Al5Co3Ni2 (Cmmm) was studied in DFT-PBE, where its computed band-gap energy equals 0.00 eV.
AlIn5Cu3 (P3m1) (on the lattice of Pt3In5Al) was studied in PW91, where its computed band-gap energy equals 0.00 eV.